Simulation summary

At the GGA-PBEsol level, substitutional scandium on the strontium site (Sc_Sr) in Sr₂TiNbO₆ [I4/m, #87] (site fraction 1/6) shows a lattice constant a of 5.543 Å, a lattice constant c of 7.886 Å, a mean distance from the doped site to its 12 nearest neighbours of 2.685 Å and a change in volume per atom of -1.841 %.
At the PBE+D3(BJ) level, PbTiBr₆ [R3, #146] shows a lattice constant a of 7.046 Å, a lattice constant c of 17.70 Å, a density of 4.807 g/cm³, a mean distance to the nearest neighbour of 2.582 Å and a mean spacing of the layers of 5.901 Å.
According to PBE+D3(BJ), Pd₂Te₂SeS [P3m1, #156] has a lattice constant a of 3.875 Å and a lattice constant c of 19.14 Å.
At the GGA-PBE level, Cs₂GeF₆ (caesium hexafluorogermanate) [Fm3̄m, #225] shows a lattice constant a of 9.185 Å, a density of 3.879 g/cm³, a mean distance to the nearest neighbour of 2.160 Å and a shortest distance between two atoms of 1.841 Å. Measurements on it find a = 9.021 Å (I1_1) and a density of 4.1 g/cm³ (I1_1).
At the r²SCAN level, HfSnGe₂O₈ [Cmm2, #35] shows a lattice constant a of 6.488 Å, a lattice constant b of 6.528 Å and a lattice constant c of 6.113 Å.
At the GGA-PBEsol level, Cr₃MnGaAl [P4mm, #99] shows a lattice constant a of 2.898 Å, a lattice constant c of 8.565 Å, a density of 7.103 g/cm³, a mean distance to the nearest neighbour of 2.424 Å and a shortest distance between two atoms of 2.341 Å.
According to GGA-PBEsol, SnGe₂Se₃ [Cm, #8] has a lattice constant a of 6.987 Å, a lattice constant b of 12.09 Å, a lattice constant c of 4.033 Å, a density of 5.907 g/cm³, a mean distance to the nearest neighbour of 2.678 Å and a mean distance from Se to its 6 nearest neighbours of 2.871 Å.
At the r²SCAN level, α-potassium acid fluoride shows a lattice constant a of 5.607 Å, a lattice constant c of 6.705 Å, a density of 2.461 g/cm³, a mean distance to the nearest neighbour of 1.538 Å and a shortest distance between two atoms of 1.141 Å. Measurements on it find a = 5.681, c = 6.824 Å (tetragonal) and a density of 2.37 g/cm³.
According to r²SCAN, Ge₅SiN₈ [Pm, #6] has a lattice constant a of 7.966 Å, a lattice constant b of 3.052 Å and a lattice constant c of 7.981 Å.
According to GGA-PBEsol, In₂AlSb₃ [I4̄m2, #119] has a lattice constant a of 4.530 Å, a lattice constant c of 19.15 Å, a density of 5.255 g/cm³, a mean distance to the nearest neighbour of 2.751 Å and a shortest distance between two atoms of 2.697 Å.
At the GGA-PBEsol level, substitutional arsenic on the tin site (As_Sn) (site 1 of 2) in GeSi₂C₂Sn [P3m1, #156] (dopant: As, 25%) shows a lattice constant a of 3.491 Å, a lattice constant c of 17.36 Å, a mean distance from the doped site to its 4 nearest neighbours of 2.046 Å and a change in volume per atom of -1.405 %.
At the GGA-PBEsol level, PdNi₃ [Pmmn, #59] shows a lattice constant a of 4.143 Å, a lattice constant b of 5.057 Å, a lattice constant c of 4.406 Å, a density of 10.16 g/cm³, a mean distance to the nearest neighbour of 2.471 Å and a shortest distance between two atoms of 2.452 Å.